| Compound | Symmetry | Functional | Result |
|---|---|---|---|
| Nb8O56P15 | P1 | DFT (r2SCAN) | formation energy -2.5 eV atom⁻¹ |
| La2S6Tl3Tm | C2/m | r2SCAN+rVV10 | energy spacing of the two uppermost valence bands 1.03 eV |
| Ga2Mg8Pd | C2/m | DFT (r2SCAN) | absorption cross section per unit volume of a small sphere in water from 400 to 700 nm 9.4 μm²/μm³; absorption cross section per unit volume of a small sphere in water from 700 to 1350 nm 3.0 μm²/μm³ |
| Rb2CuMnBr6 | I4/mmm | hybrid DFT (HSE06) | calculated minimum direct energy gap 1.15 eV |
| CuF8Li2Pb | Cmmm | DFT (r2SCAN) | formation energy -2.4 eV atom⁻¹ |
| Br4CsKMg | P2_1/m | r2SCAN+rVV10 shifted to the HSE06 gap | RI at 589 nm (along b) 1.69; refractive index along a* (λ = 589 nm) 1.69; RI at 589 nm (along c) 1.71 |
| AsPt2Y5 | I4/mcm | DFT (r2SCAN) | reflectance at 450 nm 35 %; reflectance at 550 nm 45 %; reflectance at 633 nm 51 %; reflectance at 650 nm 52 % |
| PtSn2Sr | Cmcm | DFT (r2SCAN) | atomic volume 26 Å3/atom |